DFT results

pristine Ni(111), ordered monolayer of the carboxylic acid C5H10O2 (R-COOH → RCOO* + ½ H2, R = butyl), grafting density 5.5 molecules/nm², 2 per simulation cell
functional: rev-vdW-DF2
remark: not checked against measurements; uncertain by about 0.2 μB
change in the ferromagnetic slab's spin magnetic moment on monolayer formation: 0.1 μB per molecule